Computed values

Sn2CrTe2F2 (space group P-4m2)
functional: HSEsol
remark: not the ground state
calculated band-gap energy: 0.0 eV

HfTa2N (space group Cmc21, orthorhombic)
functional: DFT (PBEsol)
heat of formation: -0.8 eV atom⁻¹

Mn4Fe2GeSi (space group P-4m2, tetragonal), (001) in-plane biaxial strain of -3.6%
functional: DFT-LDA
magnetic moment: 0.5 Bohr magnetons per atom

sellaite (MgF2), (001) in-plane biaxial strain of -3%
functional: r2SCAN meta-GGA
strain along the (001) plane normal: 2.097 %